Simulation summary

We ran r2SCAN+rVV10 on a surface Ir atom (bonded to 9 Ir, and to O of the adsorbate; 1.2 Å below the adsorbate-free surface's top heavy atom) beside intact adsorbed tBuOH on (2×2) phase of fcc-site O on Ir(111) at 1/4 ML coverage (adsorbate coverage of 0.98 per nm²) and found that its minimum Ir–Ir bond length is 2.71 Å, its upper end of the Ir–Ir bond-length range is 2.74 Å and its interatomic distance of the Ir-O bond (substrate to adsorbate) is 2.22 Å.